LDA on r²SCAN+rVV10 geometries run on substrate-free HfO2 film 5 cation layers thick, cut parallel to the (111) plane of the monoclinic P21/c crystal, without adsorbed species (remark: not checked against measurements) finished: specific surface energy (mean of both faces) = 1.6 J m-2, energy difference E − E_m (m: bulk monoclinic P21/c phase) = 498.6 meV per cation, absolute vacuum-level difference between the two surfaces = 0.00 eV
r²SCAN+rVV10 run on substrate-free ZrO2 film 5 cation layers thick, cut parallel to the (111) plane of the monoclinic P21/c crystal, oxygen replaced with nitrogen on both faces, 1 × (3 out, 2 in) per face per 49 Å² cell (remark: not checked against measurements) finished: specific surface energy (mean of both faces, relative to the crystal and free NH3 and H2O at 0 K) = 3.2 J m-2, excess energy over the bulk monoclinic (P21/c) polymorph and free NH3 and H2O molecules at 0 K = 1001.9 meV per cation, net energy cost per swap of 3 O in the bare film for 2 N, supplied by NH3 with loss of H2O (negative if downhill) = 5.195 eV, absolute vacuum-level difference between the two surfaces = 0.00 eV, ionisation energy minus that of the adsorbate-free film (taken from the bulk valence band edge, mean of both sides) = -0.61 eV
PBEsol on r²SCAN+rVV10 geometries run on substrate-free Hf0.5Zr0.5O2 film 6 cation layers thick, cut parallel to the (010) plane of the monoclinic P21/c crystal, 2 H2O adsorbed on each side of the slab per 27 Å² cell, alternating Hf and Zr cation planes (remark: the same calculation in r2SCAN+rVV10 missed its lab check) finished: specific surface energy (mean of both faces, relative to the crystal and free H2O at 0 K) = -0.2 J m-2, mean H2O uptake energy per molecule, relative to the adsorbate-free film (negative if downhill) = -1.349 eV